Computed values

Within RPBE, the V3Ti (001) surface in #129 (remark: on (001), C next to Ti and V, O to Ti) is found to have a barrier to splitting adsorbed CO2 in RPBE of 0.37 eV and a transition-state energy for splitting CO2 in RPBE of -2.69 eV. the AlLi6 (0001) surface in #166 was studied in RPBE (remark: on (0001), next to Li), where its barrier to splitting adsorbed CO2 in RPBE equals 0.79 eV, its energy of CO2's fragments side by side in RPBE equals -1.69 eV and its transition-state energy for splitting CO2 in RPBE equals -1.47 eV. Within RPBE, the CuRhCa (101) surface in #62 (remark: on (101), C next to Ca and Rh, O to Ca and Cu) is found to have a barrier to splitting adsorbed CO2 in RPBE of 1.10 eV and a transition-state energy for splitting CO2 in RPBE of -0.85 eV.